{"compound": "ordered Mg0.5Zn0.5Se0.5S0.5", "space_group": "P3m1, trigonal", "system": "temperature: 300, mass of: Mg, mass: 54.9", "method": "Boltzmann equation in PET-MAD, on a structure that the potential relaxed and DFT didn't, with Mg's mass set to 54.9", "orientationally averaged κph at T = 300 K from the BTE with a machine-learned force field and an artificial mass for one element [W/mK]": 15.22, "phonon thermal conductivity κph in the best heat-conducting direction at 300 K with the mass of one atomic species altered (Boltzmann transport, machine learning interatomic potential) [W/mK]": 17.60, "lattice thermal conductivity along the least conductive direction at 300 K (BTE, machine-learned potential, atomic mass of one element changed) [W/mK]": 10.45, "MLIP-BTE phonon thermal conductivity anisotropy factor (highest/lowest direction) at 300 K with one element's atomic mass modified": 1.68, "mean lattice thermal conductivity κl at 300 K from Boltzmann transport using an ML potential, with all elements monoisotopic and one assigned a different mass [W/mK]": 16.04, "mean relative phonon linewidth at 300 K (BTE, machine-learning potential, one element's mass changed) [%]": 1.07}